Calculated properties

Q: What does RPBE//rev-vdW-DF2 give for IrF6(a) → IrF5(a) + F(a) on the Ir(111) surface with a preadsorbed boron density of 21.3 atoms/nm² (slab cell with a surface area of 1.03 nm²) (remark: the surface itself rearranges; an adsorbed state may be short-lived; the search may have missed a lower arrangement of the layer)?
A: The activation barrier from the adsorbed reactant is 0.03 eV.